Calculated properties

SnZr2S2Se4 (space group C2), on the lattice of SnPt2S2Se4; r2SCAN+D3(BJ); lowest zone-center optical phonon frequency (negative if imaginary): 45.55 cm^-1
BiTlAg₂Cl₆ (space group R3, no. 146); DFT (PBEsol); mean atomic volume: 27 A^3/atom